According to GGA-PBEsol, antiperovskite Sr3SnO [Pm-3m] (-3% biaxial strain in the (001) plane) has a calculated band gap of 0.00 eV.
At the r²SCAN level, Al₄In₂As₅Sb [P3m1] (at 8 GPa) shows a volume of 23.3 Å³ per atom.
According to rev-vdW-DF2, AgSbSe₂ [P4mm] has a volume of 24.4 Å³ per atom.
At the r2SCAN+D3(BJ) level, K₂TeI₆ [R3̄] shows a formation energy of -1.10 eV per atom.